First-principles data

InZn₂AgSe₄ (I4̄2m) by GGA-PBEsol (remark: without LO-TO splitting) → highest zone-center phonon 219 cm-1
pyrite-type palladium diselenide, pressurized to 8 GPa by HSE → calculated band gap 0.00 eV [measured: PdSe2 (distorted pyrite-type orthorhombic, Pbca) at ambient pressure: band gap = 0.4 eV]
CuRhZn₂ (P4mm) by optB88-vdW → density of states within about 0.2 eV of the Fermi level 0.435 states/eV per atom, mean Fermi velocity 5.230 10⁵ m/s
AgZnAsO4 (I-4) by GGA-PBEsol (remark: without LO-TO splitting) → highest zone-center phonon 790 cm-1